DFT results

HSE run on Fe3Al4 (C2/m) finished: density of states N(E) averaged over approximately EF ± 0.4 eV = 0.214 states/eV per atom, spin polarization ratio near the Fermi energy = -16.82 %, maximum atom-resolved spin moment = 2.648 μB
PBEsol+SOC run on tetragonal Mn2Ge (I4/mmm) finished: density of states N(E) averaged over approximately EF ± 0.2 eV = 1.130 states/eV per atom, maximum atom-resolved spin moment = 2.334 μB, magnitude of the largest atomic orbital magnetic moment = 0.021 μB
GGA-PBEsol run on gamma′-TaCo3, Pt on the Ta site, 1/8 substitution (remark: doubtful: the cell isn't fully relaxed) finished: density of states N(E) averaged over approximately EF ± 0.4 eV = 1.226 states/eV per atom, spin polarization ratio near the Fermi energy = -6.30 %, M_tot per cell = 6.976 μB, maximum atom-resolved spin moment = 0.430 μB
r²SCAN run on PtAg3, thin film exposing the (11-20) face, thickness ≈ 8 Å, indexed as {110} in the underlying cubic cell finished: calculated band gap = 0.00 eV
GGA-PBEsol run on CSn2Pb (Pmn21) (remark: doubtful: the cell and its end members may not have kept one structure) finished: ΔH_mix relative to CPb3 (Pmmn) and CSn3 (Pmmn) = -20.82 meV/atom
optB88-vdW run on kesterite Cu2ZnSnSe4 (I-4), Rh substituting for Cu (site 2 of 2), 1 in 10 (remark: doubtful) finished: energy of substitution = 1.35 eV
GGA-PBEsol run on (001) cubic PdIn surface (P213), 10.4 Å thick layer (remark: doubtful) finished: density of states N(E) averaged over approximately EF ± 0.2 eV = 0.345 states/eV per atom
HSE run on (101) tetragonal HfTa2Al2 surface (P4/mbm), 10.8 Å thick layer finished: density of states N(E) averaged over approximately EF ± 0.2 eV = 0.424 states/eV per atom
OFR2 run on cubic ScNi4Cu (F-43m), neutral Cu antisite on the Sc site, 24 atoms per supercell, pure elements as reference finished: energy of formation = 3.17 eV
r2SCAN+rVV10 run on hexagonal Mo4Co3 (P6/mmm) finished: density of states N(E) averaged over approximately EF ± 0.4 eV = 1.019 states/eV per atom
HSE run on trigonal AuSnBi (P3m1), Li on the Sn site, 1/9 substitution (remark: doubtful) finished: density of states N(E) averaged over approximately EF ± 0.4 eV = 0.445 states/eV per atom
PET-OMat-S (machine-learned potential) run on orthorhombic La2NiN2 (Fmmm) finished: atomic volume = 17.1 Å^3/atom
GGA-PBEsol run on cubic ZrNi4Ga (F-43m), Pb on the Ga site, 1/4 substitution finished: density of states N(E) averaged over approximately EF ± 0.4 eV = 0.845 states/eV per atom
PBEsol+DMFT run on orthorhombic MoCo3 (Pmmn) finished: largest screened d-shell local moment in the paramagnetic phase = 0.399 μB, maximum short-time (τ = 0) d-shell moment = 1.770 μB, quasiparticle mass enhancement = 1.603
GGA-PBEsol run on (100) tetragonal Pt2PdNi6 surface (P42/mnm), 7.7 Å thick layer finished: E_surf = 2.57 J/m²
LAK run on (311) diamond cubic silicon surface (Fd-3m), slab thickness 13.1 Å, H-passivated finished: electron affinity χ = 3.50 eV